Task: estimate the GGA-PBEsol result for orthorhombic Ti$_{2}$CuAl [Pmmm, orthorhombic].
Answer: cell volume per atom 14.7 Å³/atom